Simulation summary

DFT-r2SCAN run on rhombohedral CdLi4P2 in R-3m, no. 166 finished: electronic part of the relative permittivity (εel) = 6.17
r2SCAN+rVV10 run on orthorhombic Br2CaIK in Cmcm, no. 63 finished: ρ_calc = 3.57 g/cm³, formation energy with respect to competing phases = 19 meV/atom, atomisation energy per atom = 3.56 eV atom⁻¹